PBEsol run on Ge2Si3C5 (space group R3m) finished: computed E_gap = 1.33 eV
HSE06@PBE run on beta-Ge3N4 (space group P63/m) finished: computed E_gap = 3.14 eV